Calculated properties

rhombohedral GdMg7Hg24PTe31 (space group #160) / HSE06 / theoretical band gap 0.84 eV
tetragonal Ca4Sb2Te (space group #122) / HSE06 / theoretical band gap 1.87 eV
namansilite (NaMnSi2O6) / HSE06 / theoretical band gap 3.00 eV
Cs4NaIn2TaS8 (space group P42/nmc) / r2SCAN+rVV10 / theoretical band gap 3.16 eV